Calculated properties

Compound; Case; Method; Remark; Average ion-clamped dielectric constant ε∞
O-deficient, Cr-doped monoclinic ZrO2 (P21/c), 12.5% of cation sites holding Cr and 3.12% of O sites empty for charge neutrality; stress-free, one quasi-random Zr28Cr4O62 cell; r2SCAN+rVV10; not checked against measurements; 4.98
tetragonal (P42/nmc) HfO2 with Sn on 6.25% of the cation sites; clamped to the polar phase's (001) plane at -2% biaxial strain, in its own lowest orientation, one quasi-random Hf30Sn2O64 cell; PBEsol; "not checked against measurements; the tetragonal cell is distorted, and is tetragonal only on average"; 5.08
O-deficient, Sm-doped monoclinic HfO2 (P21/c), 12.5% of cation sites holding Sm and 3.12% of O sites empty for charge neutrality; stress-free, one quasi-random Hf28Sm4O62 cell; LDA; not checked against measurements; 4.88
monoclinic (P21/c) ZrO2 with Ni on 6.25% of the cation sites and compensating vacancies on 3.12% of the O sites; stress-free, one quasi-random Zr30Ni2O62 cell; r2SCAN; not checked against measurements; 4.80
t-phase ZrO2 (space group P42/nmc) with 6.25 cation% Ti; clamped to the polar phase's (111) plane at +2% biaxial strain, in its own lowest orientation, one quasi-random Zr30Ti2O64 cell; PBEsol; "not checked against measurements; the tetragonal cell is distorted, and is tetragonal only on average"; 5.58
tetragonal polymorph of HfO2 (P42/nmc); clamped to the polar phase's (111) plane at +1% biaxial strain, in its own lowest orientation; r2SCAN; not checked against measurements; 4.72
polar orthorhombic (Pca21) ZrO2 with Si on 12.5% of the cation sites, with the dopants filling adjacent cation planes in turn, normal to the polar phase's a axis; stress-free, Zr28Si4O64 cell; PBEsol; not checked against measurements; 5.35
tetragonal (P42/nmc) HfO2 with Al on 12.5% of the cation sites and compensating vacancies on 3.12% of the O sites, with the dopants clustered on neighbouring sites; stress-free, Hf28Al4O62 cell; HSE06; "not checked against measurements; the tetragonal cell is distorted, and is tetragonal only on average"; 4.18
monoclinic P21/c ZrO2 co-doped with Ga (12.5%) and Nb (12.5%) on the cation sublattice; stress-free, one quasi-random Zr24Ga4Nb4O64 cell; r2SCAN; not checked against measurements; 4.96
polar orthorhombic (Pca21) Hf0.5Zr0.5O2 with Sn on 12.5% of the cation sites; stress-free, one quasi-random Hf14Zr14Sn4O64 cell; PBEsol; not checked against measurements; 5.31
polar orthorhombic (Pca21) ZrO2 with Sc on 3.12% of the cation sites and Cl on 1.56% of the anion sites; stress-free, one quasi-random Zr31ScO63Cl cell; HSE06; not checked against measurements; 4.70
ZrO2 in the tetragonal P42/nmc structure with Gd replacing 6.25% of the cations, charge-balanced by vacancies on 1.56% of the O sites; clamped to the polar phase's (001) plane at +3% biaxial strain, in its own lowest orientation, one quasi-random Zr30Gd2O63 cell; PBEsol; "not checked against measurements; the tetragonal cell is distorted, and is tetragonal only on average"; 5.23
polar orthorhombic (Pca21) Hf0.5Zr0.5O2 with Ga on 6.25% of the cation sites and F on 3.12% of the anion sites; stress-free, one quasi-random Hf15Zr15Ga2O62F2 cell; PBEsol; not checked against measurements; 5.21
monoclinic P21/c ZrO2 co-doped with Ba (3.12%) and Ta (6.25%) on the cation sublattice; stress-free, one quasi-random Zr29Ta2BaO64 cell; PBEsol; not checked against measurements; 5.37
tetragonal (P42/nmc) HfO2 with Mg on 3.12% of the cation sites and compensating vacancies on 1.56% of the O sites; stress-free, one quasi-random Hf31MgO63 cell; HSE06; "not checked against measurements; the tetragonal cell is distorted, and is tetragonal only on average; the cell is held, and may deform if free"; 4.38
HfO2 in the tetragonal P42/nmc structure with Sc replacing 6.25% of the cations, charge-balanced by vacancies on 1.56% of the O sites; clamped to the polar phase's (001) plane at 0% biaxial strain, in its own lowest orientation, one quasi-random Hf30Sc2O63 cell; r2SCAN+rVV10; "not checked against measurements; the tetragonal cell is distorted, and is tetragonal only on average"; 4.68
Hf0.5Zr0.5O2 (Pca2₁) doped with Ce at 3.12% of the cation sublattice; stress-free, one quasi-random Zr16Hf15CeO64 cell; r2SCAN; not checked against measurements; 4.95
O-deficient, Co-doped monoclinic Hf0.5Zr0.5O2 (P21/c), 9.38% of cation sites holding Co and 4.69% of O sites empty for charge neutrality; stress-free, one quasi-random Zr15Hf14Co3O61 cell; r2SCAN; not checked against measurements; 4.66
tetragonal (P42/nmc) Hf0.5Zr0.5O2 with Y on 9.38% of the cation sites and P on 9.38% of the cation sites; stress-free, one quasi-random Hf13Zr13Y3P3O64 cell; HSE06; "not checked against measurements; the tetragonal cell is distorted, and is tetragonal only on average"; 4.30
Ba-doped polar orthorhombic Hf0.5Zr0.5O2 (Pca2₁) with Ba on 3.12% of cation sites and charge-compensating vacancies on 1.56% of O sites; stress-free, one quasi-random Zr16Hf15BaO63 cell; r2SCAN+rVV10; not checked against measurements; 4.88
aluminum- and fluorine-doped tetragonal ZrO2 (space group P42/nmc) with Al on 6.25% of the cation sites and F on 3.12% of the anion sites; stress-free, one quasi-random Zr30Al2O62F2 cell; PBEsol; not checked against measurements; 5.37
HfO2 in the tetragonal P42/nmc structure with Nd replacing 18.8% of the cations, charge-balanced by vacancies on 4.69% of the O sites; stress-free, one quasi-random Hf26Nd6O61 cell; PBEsol; "not checked against measurements; the tetragonal cell is distorted, and is tetragonal only on average; nearer to cubic than to tetragonal"; 5.03
Hf0.5Zr0.5O2 in the tetragonal P42/nmc structure with Mg replacing 6.25% of the cations, charge-balanced by vacancies on 3.12% of the O sites; clamped to the polar phase's (111) plane at +2% biaxial strain, in its own lowest orientation, one quasi-random Hf15Zr15Mg2O62 cell; LDA; "not checked against measurements; the tetragonal cell is distorted, and is tetragonal only on average"; 5.18
t-phase Hf0.5Zr0.5O2 (space group P42/nmc) with 6.25 cation% Ce; clamped to the polar phase's (001) plane at -2% biaxial strain, in its own lowest orientation, one quasi-random Hf15Zr15Ce2O64 cell; PBEsol; not checked against measurements; 5.58
monoclinic (P21/c) ZrO2 with Se on 1.56% of the anion sites; stress-free, Zr32O63Se cell; PBEsol; not checked against measurements; 5.51
tetragonal (P42/nmc) ZrO2 with Al on 6.25% of the cation sites and Ta on 6.25% of the cation sites; clamped to the polar phase's (001) plane at -2% biaxial strain, in its own lowest orientation, one quasi-random Zr28Al2Ta2O64 cell; r2SCAN+rVV10; "not checked against measurements; the tetragonal cell is distorted, and is tetragonal only on average"; 5.03
Hf0.5Zr0.5O2 in the tetragonal P42/nmc structure with Zn replacing 6.25% of the cations, charge-balanced by vacancies on 3.12% of the O sites; stress-free, one quasi-random Hf15Zr15Zn2O62 cell; LDA; not checked against measurements; 5.29
monoclinic (P21/c) ZrO2 with Al on 6.25% of the cation sites and compensating vacancies on 1.56% of the O sites, with the dopants filling adjacent cation planes in turn, normal to the polar phase's b axis; stress-free, Zr30Al2O63 cell; PBEsol; not checked against measurements; 5.16
Pca2_1 Hf0.5Zr0.5O2:(La,Si) with 6.25% La and 3.12% Si on the cation sublattice and 1.56% charge-compensating V_O on the O sublattice; stress-free, one quasi-random Zr15Hf14La2SiO63 cell; r2SCAN; not checked against measurements; 4.76
m-HfO2 (P21/c) with Zr on 25% of cation sites, arranged so the dopants fill neighbouring cation planes in turn, the planes normal to the polar phase's b axis; stress-free, Hf24Zr8O64 cell; LDA; not checked against measurements; 5.06
t-phase HfO2 (space group P42/nmc) with 6.25 cation% Ce; clamped to the polar phase's (001) plane at -3% biaxial strain, in its own lowest orientation, one quasi-random Hf30Ce2O64 cell; r2SCAN; not checked against measurements; 4.88
tetragonal La:ZrO2 (space group P42/nmc) with 6.25% La on the cation sublattice, 1.56% compensating vacancies on the O sublattice and sequential dopant filling of adjacent cation layers perpendicular to the polar phase's c axis; stress-free, Zr30La2O63 cell; r2SCAN+rVV10; not checked against measurements; 5.06